Simulation summary

compound  space group  case  functional  total magnetic moment difference (cell with one vacancy minus perfect cell) [Bohr magnetons]
EuInN  P4/nmm  neutral N vacancy  r2SCAN  0.75
ordered Ge$_{0.5}$Si$_{0.5}$S$_{2}$  I-4  neutral silicon-site vacancy  r2SCAN  0.00